{"compound": "tetragonal Zr-Co-In compound Zr₂Co₂In (201) surface", "space_group": "P4/mbm", "method": "PET-MAD, on a structure that it relaxed and DFT didn't", "N adsorption energy from a machine-learned potential (structure relaxed with the same potential) [eV]": -1.42}
{"compound": "orthorhombic Ca-Y-Pd compound CaYPd₆", "space_group": "Pmma", "method": "r²SCAN", "magnetic moment per atom [μB/atom]": 0.00}
{"compound": "monoclinic Ca₃La₈N₉H₂ (20-5) surface", "space_group": "C2/m", "method": "r2SCAN+rVV10", "workfunction [eV]": 2.23}
{"compound": "monoclinic Cs₂SiSe₃", "space_group": "C2/m", "method": "r²SCAN", "cell volume per atom [Å3/atom]": 37.8}
{"compound": "HfO2: monoclinic HfO2 with 2 Ti and 2 H added, and 2 Hf removed, structure 7fe108", "method": "PBEsol", "E − E_initial [eV]": -0.52}
{"compound": "hexagonal Sc-Os compound ScOs₂", "space_group": "P6₃/mmc", "method": "r²SCAN", "formation energy [eV per atom]": -0.42}
{"compound": "WMo7N12", "space_group": "Cm", "system": "(11-3) surface", "method": "r²SCAN", "E_surf [J m-2]": 2.46}
{"compound": "ThCuSi", "space_group": "P63/mmc", "system": "(0001) surface", "method": "r²SCAN", "E_surf [J m-2]": 1.78}
{"compound": "3C-SiC (110) surface", "experiment": "SiC (3C, F-43m): electron affinity = 3.8 eV; SiC (cubic, F-43m): ionisation energy = 7 eV (photoemission threshold)", "method": "HSE06, with the vacuum from r2SCAN+rVV10", "IP (HSE06) [eV]": 6.58, "EA (HSE06, most stable surface) [eV]": 4.35}
{"compound": "10^20.3 cm⁻³ Na-doped SnS from growth at 700 °C and anion share 1", "method": "HSE (33% exact exchange) defect energies in mass action", "remark": "in holes, at the solubility limit", "log₁₀(doping limit/cm⁻³)": 20.23}
{"compound": "PaC", "space_group": "Fm-3m", "method": "r2SCAN+rVV10", "magnetic moment per atom [μB/atom]": 0.00}
{"compound": "Ni6InTe2", "space_group": "I4mm", "method": "r2SCAN+rVV10", "formation energy [eV per atom]": -0.12}